DFT results

According to DD-PBE0 on HSE06 geometries, Pb on Al's site in alpha-Al2O3 (R-3c) (charge 0, spin 1/2, about C3 symmetry, nucleus: Al with 6 O at 1.88 to 1.96 Å, 2.96 Å from the atom with the most spin) (remark: the isotropic part lacks core polarization) has an isotropic ²⁷Al hyperfine coupling a of -2.71 MHz and an axial ²⁷Al hyperfine coupling b (A∥ = a + 2b) of 0.38 MHz.

At the HSE06 (partly with r2SCAN force constants) + T-matrix and Boltzmann transport level, La on Ga's site in alpha-Ga2O3 (R-3c) (neutral, La relaxed off the site, 1e20 defects/cm³) (remark: the same calculation in r2SCAN missed its lab check; the change in the bonds probably reaches beyond the atoms calculated) shows a lattice thermal conductivity at 300 K (perpendicular to c) of 11.9 W/(m K) and a lattice thermal conductivity at 300 K (along c) of 12.5 W/(m K).